Simulation summary

amorphous InGaZnO4 with 6.9 OH per nm², band of the symmetric C-H stretch of CH3 bonded to C (2 modes per cell) at the reacting site after the step O-AlMe(OiPr)* + H2O → O-Al(OH)(OiPr)* + CH4 (earlier: AlMe2(OiPr) monomer binds at O-H and loses Me as CH4), 1.2 nm² cell | r2SCAN+rVV10 (remark: one small patch, and a learned potential made the glass; the product may have lower forms) | mean length of the stretching bonds: 1.094 Å | Cartesian force constant between the bond's two atoms (along the bond): 29.6 eV/Å²
antipolar orthorhombic Pbca ZrO2 with cation fractions of 3.12% strontium and 6.25% niobium, stress-free, one quasi-random Zr29Nb2SrO64 cell | r2SCAN+rVV10 | volume per cation site: 33.76 Å³
single Cr adatom at an A step (with a square microfacet) of Pt(111) | RPBE | energy at the step's foot relative to the terrace: -0.874 eV
α-cristobalite SiO2(101) surface with 4.9 single silanol groups/nm², reaction O-H* + ScCp3 → O-Sc(C5H5)2* + CpH (first ligand exchange), 1.63 nm² cell | HSE06-D3(BJ)//r2SCAN+rVV10 with a ωB97M-V cluster correction (remark: r2SCAN+rVV10 missed its lab check on barriers) | activation barrier (from the adsorbed state): 0.40 eV | transition-state energy (relative to the separated reactants): -0.87 eV | reverse barrier (from the adsorbed products): 0.95 eV | overall barrier (largest rise from any state to a later one, desorption included): 0.61 eV
(10-10) surface of GaN with one NH2 group bonded to each outermost gallium and one hydrogen atom to each outermost nitrogen, band of the antisymmetric N-H stretch of weakly hydrogen-bonded NH2 bonded to Ga and Hf (one mode per cell) at the reacting site after the step N-H* + HfCl4 → N-HfCl3* + HCl, 1.0 nm² cell | r2SCAN+rVV10 (remark: the product may have lower forms) | harmonic wavenumber: 3474 cm-1 | harmonic wavenumber with D in place of H: 2556 cm-1
bare anatase TiO2(101), reaction SiCl4 → SiCl3* + Cl* (dissociative adsorption), 1.16 nm² cell | r2SCAN+rVV10 (remark: this method missed its lab check on barriers; a barrierless path may exist) | activation barrier (from the adsorbed state): 0.29 eV | transition-state energy (relative to the separated reactants): -0.38 eV | reverse barrier: 1.25 eV | overall barrier (largest rise from any state to a later one): 0.29 eV
bare (110) face of GaAs, surface As atom (bonded to H and 3 Ga; 0.4 Å below the adsorbate-free surface's top heavy atom) beside the adsorbed product of the step MeOH → OMe* + H* (MeOH dissociates at a bond to H), coverage 0.74 per nm² | HSE06 ΔSCF on r2SCAN+rVV10 geometries (remark: its lab check passed, but had no case like this; its calibration, in a metal, may not carry over; the product may have lower forms) | core-level As 3d5/2 binding energy (from the vacuum level of the adsorbate-free surface, calibrated to one measured line): 46.38 eV
the reaction SiH2OC(CH3)(CHC(CH3)(O))* → acac* + SiH2* on Co/Si-terminated CoSi2(110), acac: acetylacetonate | harmonic transition-state theory on rev-vdW-DF2 (remark: this method missed its lab check on barriers) | log10 of the forward rate constant in s⁻¹ (200 °C): 4.2 | log10 of the forward rate constant in s⁻¹ (300 °C): 5.9 | log10 of the forward rate constant in s⁻¹ (400 °C): 7.1 | log10 of the backward rate constant in s⁻¹ (300 °C, per site at unit coverages): 7.6
β-Ga2O3 (C2/m), Sr on Ga's site, charge +2, spin 3/2, on the Ga site with 6 O at a mean 2.00 Å, about Cs symmetry, nucleus: O with 2 Ga at 1.88 to 2.04 Å and 1 Sr at 2.39 Å, with the most spin, mean of 2 alike | HSE06 (remark: a lower, rearranged state exists; a state with opposed spins is lower; the ground state is unsure) | net p spin on the atom (in its PAW sphere): 0.485 electrons
non-crystalline Ga-Zn oxide of metal composition Ga:Zn = 2:1, O atom (bonded to 3 Ga; 2.65 Å from the defect) at an O vacancy holding one H (charge +1; as H on metal; the missing O was bonded to 2 Ga and 1 Zn; nearest metals Zn at 1.9 Å, Ga at 2.0 Å, Ga at 2.5 Å, Ga at 3.1 Å and Ga at 3.2 Å) | r²SCAN (remark: not checked against measurements; a learned potential made the glass; without the cell's charged background, about 0.2 eV higher per unit of positive charge; with the core hole its sign may differ) | initial-state O 1s binding-energy shift (relative to its element's mean in the defect-free film): 0.85 eV | initial-state O 1s binding-energy shift (relative to the same atom without the defect): 0.39 eV
non-crystalline Ga-Zn oxide of metal composition Ga:Zn = 1:2, Ga atom (with a share of the trapped electrons; neighbours O at 1.94, 1.94 and 2.02 Å; nearest metal Zn at 2.43 Å; 1.6 Å from the defect) at an O vacancy holding one H (charge -1; as H on metal; the missing O was bonded to 1 Ga and 2 Zn; nearest metals Zn at 1.5 Å, Ga at 1.6 Å, Zn at 1.9 Å, Ga at 3.2 Å and Zn at 3.2 Å) | r²SCAN (remark: not checked against measurements; a learned potential made the glass; metals trap two of the electrons, and in HSE06 such forms are almost never as stable as charge +1; without the cell's charged background, about 0.2 eV higher per unit of positive charge; with the core hole its sign may differ) | initial-state Ga 1s binding-energy shift (relative to its element's mean in the defect-free film): -0.16 eV | initial-state Ga 1s binding-energy shift (relative to the same atom without the defect): -0.07 eV
4H-SiC (P63mc), Mg on Si's site next to vanadium (V, which isn't a vacancy) on Si's site, 4H polytype, charge -2, spin 1/2, on the quasi-cubic site of Si and the quasi-cubic site of Si, about C1 symmetry, nucleus: Mg with 4 C at 2.08 to 2.11 Å, part of the defect, 3.04 Å from the atom with the most spin | DD-PBE0 on HSE06 geometries | quadrupole coupling eQVzz/h of ²⁵Mg: 4.44 MHz | net spin on the atom (in its Voronoi cell): -0.004 electrons
gaseous CH3C(CH3)NCHCH2, 10 Pa in 100 Pa of N2 | unimolecular rate theory on r2SCAN-D4//PBE0-D3(BJ) (remark: the same calculation in ωB97M-V missed its lab check on main-group rates; faster routes may be missing) | log10 of an upper bound on the total one-step unimolecular decomposition rate in s⁻¹ (100 °C): -28.4 | log10 of an upper bound on the total one-step unimolecular decomposition rate in s⁻¹ (200 °C): -18.2 | log10 of an upper bound on the total one-step unimolecular decomposition rate in s⁻¹ (300 °C): -11.6 | log10 of an upper bound on the total one-step unimolecular decomposition rate in s⁻¹ (400 °C): -7.0 | temperature at which an upper bound on the total one-step unimolecular decomposition rate reaches 0.01 s⁻¹: 555 °C
bare β-Si3N4(0001), F atom (in C4F5; bonded to C, and to Si of the surface) of reacted octafluorocyclobutane (split into C4F5 (on N and Si) and 3 × F (on Si)), coverage 0.67 per nm² | r2SCAN on r2SCAN+rVV10 geometries (remark: the surface is metastable, as it has a lower form; other products may be lower) | Bader charge of F (ground state): -0.71 e | Bader charge of F (with the core hole, counting its charge): -0.03 e | adsorbate's gain of Bader electrons with the core hole (which overstates the charge transfer): 0.19
non-crystalline Ga-Zn oxide of metal composition Ga:Zn = 1:1, O atom (bonded to 2 Ga and 1 Zn; 3.62 Å from the defect) at an O vacancy (charge 0; the missing O was bonded to 3 Ga; nearest metals Ga at 1.6 Å, Ga at 1.7 Å, Ga at 2.4 Å, Zn at 3.0 Å and Zn at 3.4 Å) | r²SCAN (remark: not checked against measurements; a learned potential made the glass; with the core hole its sign may differ) | initial-state O 1s binding-energy shift (relative to its element's mean in the defect-free film): -0.49 eV | initial-state O 1s binding-energy shift (relative to the same atom without the defect): 0.04 eV
amorphous mixed oxide of indium, gallium and zinc in the atomic proportions 1:4:1, O atom (bonded to 1 In, 1 Ga and 1 Zn at 1.83 to 2.05 Å), defect-free, quenched sample 8 | LAK on r2SCAN geometries (remark: such values missed their lab check; a learned potential made the glass) | quadrupole coupling C_Q of ¹⁷O: 4.48 MHz